[PBEsol] Ba2 Ni1 O6 Pt1 (R-3), lattice parameters set to Sr2PtNiO6 values: D(E) averaged from about 0.2 eV below to about 0.2 eV above EF = 0.836 states/eV per atom, electron spin polarization in an energy window around EF = -13.91 %, maximum site-projected spin moment = 0.665 Bohr magnetons
[vdW-DF3-opt2] C4 Ti2 V1 W1 (R-3m): D(E) averaged from about 0.2 eV below to about 0.2 eV above EF = 0.392 states/eV per atom
[SOGGA11] Ag7 Ni3 (C2/m) (remark: doubtful: the average over energy may be far from the value at the Fermi level itself, and can even change the other way): D(E) averaged from about 0.2 eV below to about 0.2 eV above EF = 0.774 states/eV per atom
[PBEsol+SOC] IrIn4 (Im-3m), on the lattice of CoIn4: D(E) averaged from about 0.2 eV below to about 0.2 eV above EF = 0.743 states/eV per atom
[r2SCAN] Ag1 Ba1 Cu1 O4 Sr1 (Pmmm): D(E) averaged from about 0.2 eV below to about 0.2 eV above EF = 0.158 states/eV per atom
[revTPSS] CdSiN2 (R-3m): D(E) averaged from about 0.2 eV below to about 0.2 eV above EF = 0.201 states/eV per atom, Fermi velocity averaged over the Fermi surface = 2.404 10⁵ m/s
[LDA] In2 S1 Se2 (Immm): D(E) averaged from about 0.2 eV below to about 0.2 eV above EF = 0.182 states/eV per atom
[HSE06] Co1 Cu1 Pt4 Ru2 (P4/mmm): D(E) averaged from about 0.2 eV below to about 0.2 eV above EF = 0.472 states/eV per atom, electron spin polarization in an energy window around EF = 17.82 %, maximum site-projected spin moment = 2.389 Bohr magnetons
[PBEsol] Cu2 O3 Sr1 (Cmmm): D(E) averaged from about 0.2 eV below to about 0.2 eV above EF = 0.312 states/eV per atom
[PBEsol] Mn5Ni (Amm2), +2% uniaxial strain along [010]: D(E) averaged from about 0.2 eV below to about 0.2 eV above EF = 1.302 states/eV per atom, strain-induced change in total energy = 4.135 meV atom⁻¹, uniaxial tensile stress (negative in compression) = 6.206 GPa
[GAM] Co2 Pt1 Si3 Ti3 (Cm): D(E) averaged from about 0.2 eV below to about 0.2 eV above EF = 0.721 states/eV per atom
[PBEsol] Ge1 K1 O1 (I4/mmm), lattice parameters set to RbGeO values: D(E) averaged from about 0.2 eV below to about 0.2 eV above EF = 0.227 states/eV per atom
[r2SCAN] Rh3 W1 (Pm-3m): D(E) averaged from about 0.2 eV below to about 0.2 eV above EF = 0.671 states/eV per atom, Fermi velocity averaged over the Fermi surface = 4.134 10⁵ m/s
[SOGGA] Ag2S3 (R-3m): D(E) averaged from about 0.2 eV below to about 0.2 eV above EF = 0.466 states/eV per atom
[r2SCAN] NiIrCu6 (P4/mmm): D(E) averaged from about 0.2 eV below to about 0.2 eV above EF = 0.700 states/eV per atom
[WC] AgCuHgPbS4 (I-4): D(E) averaged from about 0.2 eV below to about 0.2 eV above EF = 0.183 states/eV per atom
[HSE06] C4 Mo1 Nb2 Ta1 (Cm), sheared by +3.6% between the [100] and [010] axes: D(E) averaged from about 0.2 eV below to about 0.2 eV above EF = 0.192 states/eV per atom, strain-induced change in total energy = 12.11 meV atom⁻¹, τ = 9.853 GPa
[WC] Co1 Cu3 Sc4 (P4/mmm): D(E) averaged from about 0.2 eV below to about 0.2 eV above EF = 0.741 states/eV per atom, electron spin polarization in an energy window around EF = 0.50 %
[PBEsol] FeNiAg2 (P4mm): D(E) averaged from about 0.2 eV below to about 0.2 eV above EF = 0.862 states/eV per atom, Fermi velocity averaged over the Fermi surface = 2.874 10⁵ m/s, electron spin polarization in an energy window around EF = -66.01 %, maximum site-projected spin moment = 2.743 Bohr magnetons, MCA energy (positive for easy-axis anisotropy) = -0.044 meV atom⁻¹, K_MCA (> 0 for an easy axis) = -0.506 MJ/m³
[PBEsol] Fe6Sc2N (P4/mmm): D(E) averaged from about 0.2 eV below to about 0.2 eV above EF = 0.765 states/eV per atom, electron spin polarization in an energy window around EF = -37.09 %, maximum site-projected spin moment = 2.004 Bohr magnetons, MCA energy (positive for easy-axis anisotropy) = 0.000 meV atom⁻¹, K_MCA (> 0 for an easy axis) = -0.002 MJ/m³, local orbital moment on the most magnetic species = 0.048 Bohr magnetons
[r2SCAN] Cu2 Mg1 Y2 (P4/mbm): D(E) averaged from about 0.2 eV below to about 0.2 eV above EF = 1.000 states/eV per atom
[HSE06] Al1 Pt1 Sr2 (R3m), biaxial ε∥ = -1.2%, (0001) plane: D(E) averaged from about 0.2 eV below to about 0.2 eV above EF = 0.659 states/eV per atom, Fermi velocity averaged over the Fermi surface = 5.243 10⁵ m/s, strain-induced change in total energy = 2.669 meV atom⁻¹, mean in-plane normal stress in the tension-positive convention = -0.918 GPa
[r²SCAN-L] LaNi2AsN (Cmcm): D(E) averaged from about 0.2 eV below to about 0.2 eV above EF = 0.710 states/eV per atom
[PBEsol+SOC] Mn2 N1 Zn2 (P4/mmm), lattice parameters set to Mn2Cu2N values: D(E) averaged from about 0.2 eV below to about 0.2 eV above EF = 0.584 states/eV per atom, maximum site-projected spin moment = 3.098 Bohr magnetons, largest single-atom μ_orb (magnitude) = 0.020 Bohr magnetons